Task: estimate the HSE06, without spin-orbit coupling result for Ca3Al2O6 (space group I4/mmm).
Answer: calculated bandgap of the photodiode absorber 4.21 eV

Q: What does HSE06, without spin-orbit coupling give for coesite (SiO2)?
A: The calculated bandgap of the photodiode absorber is 7.71 eV.

Task: estimate the HSE06, with r2SCAN's spin-orbit correction result for Ca2CeO4 (space group Pbam).
Answer: calculated bandgap of the photodiode absorber 4.05 eV

Task: estimate the HSE06, with r2SCAN's spin-orbit correction result for Mg5CdS6 (space group P31m) (wavelength: 355, thickness: 2000, diameter: 80, bias: 5, gap: HSE06, bands: semilocal).
Answer: calculated bandgap of the photodiode absorber 4.05 eV

Task: estimate the HSE06, with r2SCAN's spin-orbit correction result for NaGe2N3 (space group Cmc21) (wavelength: 355, thickness: 2000, diameter: 50, bias: 3, gap: HSE06, bands: semilocal).
Answer: calculated bandgap of the photodiode absorber 4.04 eV

Task: estimate the HSE06, with r2SCAN's spin-orbit correction result for monoclinic GaTe (space group C2/m).
Answer: calculated bandgap of the photodiode absorber 1.63 eV

Q: What does HSE06, with r2SCAN's spin-orbit correction give for orthorhombic Sr2Si (space group Pnma)?
A: The calculated bandgap of the photodiode absorber is 0.82 eV.

Q: What does HSE06, without spin-orbit coupling give for 2H-CuAlO2 (space group P63/mmc)?
A: The calculated bandgap of the photodiode absorber is 3.48 eV.